At the harmonic transition-state theory on rev-vdW-DF2 level, the loss of the CH3N(CH2)CH2CH2N(CH3)CH3 ligand from Co(CH3N(CH2)CH2CH2N(CH3)CH3)* to give Co* + CH3N(CH2)CH2CH2N(CH3)CH3* on the Si termination of CoSi2(111) (remark: this method missed its lab check on barriers) shows a log10(k_f/s⁻¹) at 200 °C of 3.3, a log10(k_f/s⁻¹) at 300 °C of 5.0, a log10(k_f/s⁻¹) at 400 °C of 6.2 and a base-10 logarithm of the per-site reverse rate constant in s⁻¹ at 300 °C and unit coverages of 8.1.
At the B2GP-PLYP-D3(BJ)//ωB97X-D3(BJ) level, the gas-phase dissociative ionization e⁻ + CHFClI → CFClI⁺ + H + 2 e⁻ (remark: this method's mean absolute error is over its lab check's limit) shows an E_th (thermochemical, 0 K) of 11.82 eV.